DFT results

| compound | symmetry | functional | remark | maximum zone-center phonon frequency (no LO-TO splitting) [cm-1] |
|---|---|---|---|---|
| CoNi2Zn | R-3m, No. 166 | PBEsol | without LO-TO splitting | 289 |
| BiSbSeTe2 | R-3m | MACE-MPA-0+D3(BJ) (machine-learned potential) | without LO-TO splitting | 191 |
| ordered TaW4.5Mo0.5 | P-3m1, No. 164 | EAM (force field) | without LO-TO splitting | 231 |
| PtCu2Al | C2/m, No. 12 | PBEsol | without LO-TO splitting | 328 |
| Rh2AgSi | P4/mmm, No. 123 | MACE-MPA-0 (machine-learned potential) | without LO-TO splitting | 301 |
| Ti4CoZn3 | P4/mmm | r2SCAN | without LO-TO splitting | 299 |
| Y3Au2Zn | P4/mmm, No. 123 | PET-OMAD-S (machine-learned potential) | without LO-TO splitting | 162 |
| MnIr2Ni6 | P-1, No. 2 | PET-OMat-S (machine-learned potential) | not the ground state; without LO-TO splitting | 257 |
| Zr6AlN | R-3, No. 148 | PET-OMAD-S (machine-learned potential) | without LO-TO splitting | 524 |
| Ta3WRu2 | Imma | PET-OMAD-S (machine-learned potential) | without LO-TO splitting | 213 |
| Sc2Ni6Si | P-3m1, No. 164 | PBEsol | without LO-TO splitting | 465 |
| Ti4Ru | R-3m | PBEsol | without LO-TO splitting | 263 |
| Hf4ZrCu | P4/mmm | MACE-MPA-0 (machine-learned potential) | without LO-TO splitting | 126 |
| BaAuIn3 | I4mm, No. 107 | MACE-MPA-0 (machine-learned potential) | without LO-TO splitting | 132 |
| MgScZn3 | Cmcm, No. 63 | MACE-MPA-0 (machine-learned potential) | without LO-TO splitting | 220 |
| Ti2W2CN | I-4m2, No. 119 | PET-OMAD-S (machine-learned potential) | without LO-TO splitting | 697 |
| RbSrCl2Br | P4/mbm, No. 127 | PBEsol | without LO-TO splitting | 234 |
| CuAl8 | I4/mmm | PET-OMAD-S (machine-learned potential) | without LO-TO splitting | 311 |
| GeBiTe3 | P21/m, No. 11 | rVV10 | without LO-TO splitting | 158 |
| Hf2FePtSb2 | I-42d, No. 122 | PET-OMat-S (machine-learned potential) | without LO-TO splitting | 248 |
| CuHfP2 | P4/nmm, No. 129 | SevenNet-l3i5 (machine-learned potential) | without LO-TO splitting | 355 |
| KZrSe2F | P21/m, No. 11 | PBEsol | without LO-TO splitting | 489 |
| Co2NiGa3 | P-3m1, No. 164 | SevenNet-0 (machine-learned potential) | without LO-TO splitting | 231 |
| WNi2 | Immm, No. 71 | PBEsol | without LO-TO splitting | 269 |
| RbLiHgF6 | P312 | PBEsol | without LO-TO splitting | 452 |
| Sr2PdCuAs2 | P-6m2 | PBEsol | without LO-TO splitting | 242 |
| MoCoNi2 | I4/mmm, No. 139 | PET-OMat-S (machine-learned potential) | without LO-TO splitting | 266 |
| Ti2AgAl3 | P3m1 | PET-OMat-S (machine-learned potential) | without LO-TO splitting | 296 |
| Mg3La3PdIn2 | P-62m | PBEsol | without LO-TO splitting | 255 |
| Ti4Mo3 | C2/m, No. 12 | EAM (force field) | without LO-TO splitting | 311 |
| PtPd5Ag4 | P4/mmm, No. 123 | MACE-MPA-0 (machine-learned potential) | without LO-TO splitting | 170 |
| Sc3BiTe2 | I4/mmm, No. 139 | PBEsol | without LO-TO splitting | 214 |